compound  space group  case  functional  lattice thermal conductivity along c at 300 K by the Boltzmann equation in HSE06 [W/(m K)]
HoNb3O6  P6322  temperature: 300  HSE06  10.90
TiGeO4  Cmmm  temperature: 300, grain: 20  HSE06  27.16
TiSiO4  Cmmm  temperature: 300, grain: 20  HSE06  36.03
HfMgCu2O4  C2/m  temperature: 300  HSE06  7.05